Simulation summary

1. PCl3 [Pnma]: r2SCAN+rVV10 crystal density 2.09 g/cm^3, energy relative to the most stable decomposition products -95 meV per atom, cohesive energy (E<sub>coh</sub>) 2.74 eV per atom
2. Cr2V2O7 [P-1]: r2SCAN+U crystal density 4.81 g/cm^3
3. SrBiO2I [P21/m]: r2SCAN+rVV10 crystal density 6.14 g/cm^3, energy relative to the most stable decomposition products 40 meV per atom, cohesive energy (E<sub>coh</sub>) 4.35 eV per atom
4. O<sub>6</sub>ScY<sub>3</sub> [#148]: r²SCAN crystal density 4.80 g/cm^3, energy relative to the most stable decomposition products -5 meV per atom, cohesive energy (E<sub>coh</sub>) 7.22 eV per atom
5. I<sub>2</sub>MnNi<sub>2</sub> [#164]: r2SCAN+rVV10 crystal density 6.57 g/cm^3, energy relative to the most stable decomposition products 493 meV per atom, cohesive energy (E<sub>coh</sub>) 3.23 eV per atom
6. IrSiTh [#109]: r²SCAN crystal density 11.93 g/cm^3, energy relative to the most stable decomposition products 11 meV per atom, cohesive energy (E<sub>coh</sub>) 7.00 eV per atom, density of states at the Fermi level 0.76 per eV per atom
7. Cl<sub>3</sub>IS [#217]: r2SCAN+D4 crystal density 2.67 g/cm^3, energy relative to the most stable decomposition products 141 meV per atom
8. CClLaN<sub>2</sub> [#11]: GGA-PBE crystal density 4.36 g/cm^3, energy relative to the most stable decomposition products -22 meV per atom, cohesive energy (E<sub>coh</sub>) 6.06 eV per atom
9. Br<sub>9</sub>Cs<sub>5</sub>Nb<sub>2</sub>S<sub>4</sub> [#71]: r2SCAN+rVV10 crystal density 4.19 g/cm^3, energy relative to the most stable decomposition products -13 meV per atom, cohesive energy (E<sub>coh</sub>) 3.70 eV per atom
10. Fe<sub>2</sub>MnO<sub>6</sub> [#149]: r2SCAN+U crystal density 5.09 g/cm^3
11. Na3MnNbO5 [P-1]: r2SCAN+U crystal density 4.22 g/cm^3, energy relative to the most stable decomposition products 26 meV per atom
12. ClCu [#58]: r2SCAN+rVV10 crystal density 4.42 g/cm^3, cohesive energy (E<sub>coh</sub>) 3.29 eV per atom; vs measured: ClCu (F-43m): cohesive energy 143 kcal/mol (four-coordinate structure); ClCu (cubic, F-43m): density 4.14 g/cm³ (298 K)
13. CoSe<sub>2</sub>Zn [#115]: r²SCAN crystal density 5.34 g/cm^3, energy relative to the most stable decomposition products 0 meV per atom, cohesive energy (E<sub>coh</sub>) 3.39 eV per atom
14. TeY [#194]: GGA-PBE crystal density 6.09 g/cm^3, cohesive energy (E<sub>coh</sub>) 4.59 eV per atom, density of states at the Fermi level 0.55 per eV per atom
15. AuCl<sub>5</sub>Mn [#79]: r2SCAN+U crystal density 2.76 g/cm^3
16. FeCo2Rh [Fm-3m]: r²SCAN crystal density 9.39 g/cm^3, energy relative to the most stable decomposition products 52 meV per atom, cohesive energy (E<sub>coh</sub>) 4.96 eV per atom, density of states at the Fermi level 0.86 per eV per atom